crystal  system  functional  remark  result
perovskite-type BaTiO<sub>3</sub> in which cerium replaces 1 of the titanium atoms in 8 formula units  stress-free, space group R3m  HSE06 on r²SCAN+rVV10 geometries  not checked against measurements  calculated band gap 4.11 eV
(Li, Hf)-codoped w-AlN with Li on 8.33% and Hf on 16.7% of cation sites  stress-free, one quasi-random Al36Hf8Li4N48 cell, lowest unconstrained path found for polarization reversal in 48 formula units  HSE06 on r²SCAN+rVV10 geometries  -  calculated band gap (at the transition state) 2.35 eV
Fe-doped wurtzite AlN with Fe on 4.17% of cation sites  stress-free, one quasi-random Al46Fe2N48 cell  HSE06 on r²SCAN+rVV10 geometries  this method missed its lab check  calculated band gap (counting any defect levels) 3.80 eV
La-substituted m-phase HfO<sub>2</sub> (P21/c) with a La cation fraction of 6.25% and a compensating O-vacancy fraction of 1.56%  clamped to the polar phase's (001) plane at 0% biaxial strain, in its own lowest orientation, one quasi-random Hf30La2O63 cell  HSE06 on r²SCAN+rVV10 geometries  not checked against measurements  calculated band gap (counting any defect levels) 5.18 eV
anion-site Se-doped (2.08%) layered hexagonal ZnO, constrained flat  stress-free, Zn48O47Se cell  HSE06 on r²SCAN+rVV10 geometries  this method missed its lab check  calculated band gap (counting any defect levels) 2.16 eV
calcium-doped Zn<sub>0.67</sub>Mg<sub>0.33</sub>O, hexagonal BN-like polymorph with planarity enforced, 4.17% cation-site doping  stress-free, one quasi-random Zn30Mg16Ca2O48 cell  HSE06 on r²SCAN+rVV10 geometries  this method missed its lab check  calculated band gap (counting any defect levels) 3.21 eV
polar orthorhombic (Pca21) HfO2 with La on 3.12% of the cation sites and H on 1.56% of the anion sites  stress-free, one quasi-random Hf31LaO63H cell, lowest unconstrained path found for polarization reversal in 32 formula units  HSE06 on r²SCAN+rVV10 geometries  -  calculated band gap (at the transition state) 5.81 eV
HfO<sub>2</sub>:(Y,Mo) in the polar Pca2₁ phase, on 6.25% and 3.12% of cation sites respectively  stress-free, one quasi-random Hf29Y2MoO64 cell, uniform polarization reversal through the tetragonal structure  HSE06 on r²SCAN+rVV10 geometries  -  calculated band gap (at the transition state) 3.49 eV
antipolar orthorhombic (Pbca) Hf0.5Zr0.5O2 with Sc on 9.38% of the cation sites and P on 9.38% of the cation sites  stress-free, one quasi-random Hf13Zr13Sc3P3O64 cell  DFT-LDA  not checked against measurements  calculated band gap (counting any defect levels) 3.47 eV
(Li, P)-codoped w-AlN with Li on 12.5% and P on 12.5% of cation sites  stress-free, one quasi-random Al36Li6P6N48 cell  HSE06 on r²SCAN+rVV10 geometries  this method missed its lab check  calculated band gap (counting any defect levels) 1.83 eV
polar Pca2₁ HfO<sub>2</sub> containing In on 6.25% of cation sites together with compensating O-site vacancies on 1.56% of O sites  (001) film at 0% biaxial strain, one quasi-random Hf30In2O63 cell, lowest unconstrained path found for polarization reversal in 32 formula units  HSE06 on r²SCAN+rVV10 geometries  -  calculated band gap (at the transition state) 5.27 eV
α-PbO<sub>2</sub>-type (TiO<sub>2</sub>)_16 cell with Gd occupying 1 and Ta occupying 1 of the Ti positions  lowest arrangement found, stress-free, space group P1  HSE06 on r²SCAN+rVV10 geometries  not checked against measurements; the α-PbO2-type cell is partly reconstructed; the α-PbO2-type cell's phonons weren't tested; 4f levels left out  calculated band gap 4.35 eV
Hf<sub>0.5</sub>Zr<sub>0.5</sub>O<sub>2</sub> in the monoclinic P21/c phase, anion-doped with Se on 3.12% of anion sites  stress-free, one quasi-random Hf16Zr16O62Se2 cell  HSE06 on r²SCAN+rVV10 geometries  not checked against measurements  calculated band gap (counting any defect levels) 3.28 eV
TiO<sub>2</sub> rutile with mixed substitutional and interstitial Zn doping (1 Ti-site Zn and 1 Zn_i per 16 f.u.)  lowest arrangement found, stress-free, space group Cm  DFT-LDA  not checked against measurements; the rutile cell can't hold a distortion that may lower it  calculated band gap 1.79 eV
polar orthorhombic (Pca21) Hf0.5Zr0.5O2 with Eu on 12.5% of the cation sites and compensating vacancies on 3.12% of the O sites  stress-free, one quasi-random Hf14Zr14Eu4O62 cell, uniform polarization reversal with oxygen crossing the cation planes, through Pbcm  HSE06 on r²SCAN+rVV10 geometries  4f levels left out  calculated band gap (at the transition state) 4.78 eV
tetragonal (P42/nmc) Hf0.5Zr0.5O2 with La on 6.25% of the cation sites and Cl on 3.12% of the anion sites  stress-free, one quasi-random Hf15Zr15La2O62Cl2 cell  HSE06 on r²SCAN+rVV10 geometries  not checked against measurements; the tetragonal cell is distorted, and is tetragonal only on average  calculated band gap (counting any defect levels) 5.35 eV
(Sr, Si)-codoped w-GaN with Sr on 4.17% and Si on 4.17% of cation sites  stress-free, one quasi-random Ga44Sr2Si2N48 cell, lowest unconstrained path found for polarization reversal in 48 formula units  HSE06 on r²SCAN+rVV10 geometries  -  calculated band gap (at the transition state) 2.61 eV
antipolar Pbca phase of HfO<sub>2</sub> with Gd substituted on 12.5% of the cation sites and 3.12% of the O sites vacant for charge compensation  clamped to the polar phase's (111) plane at +2% biaxial strain, in its own lowest orientation, one quasi-random Hf28Gd4O62 cell  r²SCAN+rVV10  not checked against measurements; 4f levels left out  calculated band gap (counting any defect levels) 4.51 eV
polar Pca2₁ Hf<sub>0.5</sub>Zr<sub>0.5</sub>O<sub>2</sub> containing Ba on 3.12% of cation sites together with compensating O-site vacancies on 1.56% of O sites  (001) film at +2% biaxial strain, one quasi-random Zr16Hf15BaO63 cell, uniform polarization reversal with the polar and spacer layers swapping roles  HSE06 on r²SCAN+rVV10 geometries  -  calculated band gap (at the transition state) 5.20 eV
perovskite-type SrZrO<sub>3</sub> in which sodium replaces 1 of the strontium atoms and fluorine replaces 1 of the oxygen atoms in 8 formula units  lowest arrangement found, stress-free, space group Pm  HSE06 on r²SCAN+rVV10 geometries  not checked against measurements  calculated band gap 5.37 eV
α-PbO<sub>2</sub>-type TiO<sub>2</sub> co-doped with 1 Lu on Ti sites and 1 F on O sites in 16 formula units  lowest arrangement found, stress-free, space group P1  HSE06 on r²SCAN+rVV10 geometries  not checked against measurements; the α-PbO2-type cell's phonons weren't tested; 4f levels left out  calculated band gap 4.33 eV
P-doped wurtzite GaN (4.17% anion substitution)  stress-free, Ga48P2N46 cell, uniform polarization reversal through the layered hexagonal structure  HSE06 on r²SCAN+rVV10 geometries  -  calculated band gap (at the transition state) 2.48 eV
Pca21 ZrO<sub>2</sub> with S replacing 6.25% of the anions  stress-free, Zr32O60S4 cell, uniform polarization reversal with oxygen crossing the cation planes, through Pbcm  HSE06 on r²SCAN+rVV10 geometries  -  calculated band gap (at the transition state) 3.56 eV
layer-doped t-HfO<sub>2</sub> (P42/nmc, La cation fraction 12.5%, adjacent cation planes parallel to the polar phase's ac plane filled in succession, charge compensated by vacancies on 3.12% of the O sublattice)  stress-free, Hf28La4O62 cell  HSE  not checked against measurements; the tetragonal cell is distorted, and is tetragonal only on average  calculated band gap (counting any defect levels) 5.48 eV
zinc-blende phase of Al<sub>0.67</sub>Sc<sub>0.33</sub>N in which zinc substitutes for 8.33% of the cations and oxygen for 8.33% of the anions  stress-free, one quasi-random Al28Sc16Zn4N44O4 cell  GGA-PBEsol  the same calculation in HSE06 missed its lab check  calculated band gap (counting any defect levels) 2.55 eV
polar orthorhombic (Pca21) ZrO2 with Eu on 12.5% of the cation sites and compensating vacancies on 3.12% of the O sites  stress-free, one quasi-random Zr28Eu4O62 cell  HSE06 on r²SCAN+rVV10 geometries  not checked against measurements; a more distorted form of the stress-free polar phase is lower; 4f levels left out  calculated band gap (counting any defect levels) 5.03 eV
(Zn, Si)-codoped w-Al<sub>0.75</sub>Sc<sub>0.25</sub>N with Zn on 4.17% and Si on 4.17% of cation sites  stress-free, one quasi-random Al32Sc12Si2Zn2N48 cell, uniform polarization reversal through the layered hexagonal structure  HSE06 on r²SCAN+rVV10 geometries  -  calculated band gap (at the transition state) 3.21 eV
monoclinic (P21/c) Hf0.5Zr0.5O2 with Sc on 3.12% of the cation sites and F on 1.56% of the anion sites  stress-free, one quasi-random Zr16Hf15ScO63F cell  HSE06 on r²SCAN+rVV10 geometries  not checked against measurements  calculated band gap (counting any defect levels) 5.41 eV
perovskite SrHfO3 with 2 Er for Hf and 1 O vacancy in 8 formula units  lowest arrangement found, stress-free, space group Pm  HSE06 on r²SCAN+rVV10 geometries  not checked against measurements; 4f levels left out  calculated band gap 4.23 eV
polar Pca2₁ ZrO<sub>2</sub> containing Y on 12.5% of cation sites together with compensating O-site vacancies on 3.12% of O sites  clamped to the polar phase's (111) plane at 0% biaxial strain, in its own lowest orientation, one quasi-random Zr28Y4O62 cell  HSE06 on r²SCAN+rVV10 geometries  not checked against measurements  calculated band gap (counting any defect levels) 4.96 eV
polar Pca2₁ Hf<sub>0.5</sub>Zr<sub>0.5</sub>O<sub>2</sub> containing Ga on 12.5% of cation sites together with compensating O-site vacancies on 3.12% of O sites  clamped to the polar phase's (111) plane at 0% biaxial strain, in its own lowest orientation, one quasi-random Hf14Zr14Ga4O62 cell  HSE06 on r²SCAN+rVV10 geometries  not checked against measurements  calculated band gap (counting any defect levels) 5.43 eV
HfO<sub>2</sub>:(Y,V) in the polar Pca2₁ phase, on 3.12% and 3.12% of cation sites respectively  stress-free, one quasi-random Hf30YVO64 cell  DFT-LDA  not checked against measurements  calculated band gap (counting any defect levels) 1.55 eV